First-principles data

ScHfMo4 (F-43m) was studied in PET-OMat-S (machine-learned potential) (remark: without LO-TO splitting), where its top zone-centre optical mode equals 323 cm⁻¹. SSe3Sn3Te2 (P3m1) (on the lattice of Zr3SSe3Te2) was studied in BEEF-vdW, where its DOS within ~0.2 eV of E_F equals 0.332 states/eV per atom.